Simulation summary

crystal, symmetry, method, result, observed
MnS2, P21/m, r²SCAN+rVV10 shifted to the HSE06 gap, "refractive index along the b axis at 589 nm 3.48; n(589 nm, E ⊥ ab) 3.50; index of refraction for a-polarized light (589 nm) 4.58", "MnS2 (hauerite, Pa-3): refractive index 2.69 (at 671 nm)"
BaLaCuRuO6, P1, r²SCAN shifted to the HSE06 gap, principal refractive index at 589 nm (axis nearly normal to the ab plane) 2.55; index of refraction at 589 nm along a principal axis tilted 4° from b 2.89; n(589 nm) at 3° from the a axis 2.96, -
K2LiTiAs2, Ibam, r²SCAN+rVV10 shifted to the HSE06 gap, index of refraction for a-polarized light (589 nm) 2.66; refractive index along the b axis at 589 nm 2.53; refractive index along the c axis at 589 nm 3.23, -
BaLuFe₄O₇, "P2₁, No. 4", r²SCAN+U shifted to the HSE06 gap, principal refractive index at 589 nm (axis inclined 43° to c) 2.18; n(589 nm) at 44° from the a axis 2.29; refractive index along the b axis at 589 nm 2.33, -
K2ZrAs2, Ibam, r²SCAN+rVV10 shifted to the HSE06 gap, index of refraction for a-polarized light (589 nm) 2.63; refractive index along the b axis at 589 nm 2.49; refractive index along the c axis at 589 nm 1.95, -
NiCoV₄O₁₂, "P1, No. 1", r²SCAN+U shifted to the HSE06 gap, index of refraction for a-polarized light (589 nm) 2.16; index of refraction at 589 nm along a principal axis tilted 43° from b 2.30; principal refractive index at 589 nm (axis inclined 45° to c) 2.33, -
zinc orthostannate (Zn₂SnO₄), "Cmmm, No. 65", r²SCAN shifted to the HSE06 gap, index of refraction for a-polarized light (589 nm) 2.03; refractive index along the b axis at 589 nm 2.05; refractive index along the c axis at 589 nm 2.04, Zn2SnO4 (Fd-3m): refractive index 2
Sm₂As₄O₉, "P-1, No. 2", r²SCAN shifted to the HSE06 gap, principal refractive index at 589 nm (axis inclined 24° to c) 1.94; n(589 nm) at 35° from the a axis 1.99; index of refraction at 589 nm along a principal axis tilted 16° from b 2.01, -
C6H8GdNO9S, P-1, r²SCAN+rVV10 shifted to the HSE06 gap, index of refraction at 589 nm along a principal axis tilted 21° from b 1.54; refractive index nearly perpendicular to (100) at a wavelength of 589 nm 1.79; principal refractive index at 589 nm (axis inclined 24° to c) 1.83, -
CsTl2LaF6, R3, r²SCAN shifted to the HSE06 gap, index of refraction at 589 nm for light polarized perpendicular to the c-axis 1.67; refractive index along the c axis at 589 nm 1.68, -
SbAsTe3, C2/m, r²SCAN shifted to the HSE06 gap with spin–orbit coupling, refractive index along the b axis at 589 nm 4.03; principal refractive index at 589 nm (axis nearly normal to the ab plane) 5.06; n(589 nm) at 3° from the a axis 5.67, -
TeSe2, P1, r²SCAN+rVV10 shifted to the HSE06 gap, principal refractive index at 589 nm (axis nearly normal to the ab plane) 3.95; n(589 nm) at 17° from the a axis 4.31; index of refraction at 589 nm along a principal axis tilted 16° from b 5.37, -